Compound  Symmetry  System  Functional  Remark  Conduction band minimum below the vacuum level [eV]
In3Al2P3Sb2  R3m  (11-20) surface, 8.4 Å film  r2SCAN  -  3.93
Mg2Cd3Se2Te3 (100) surface  No. 44  6.7 Å thick film  HISS  doubtful: the cells may differ in a second way, such as a distortion that only some of them made, so their differences needn't come from the stated change  3.53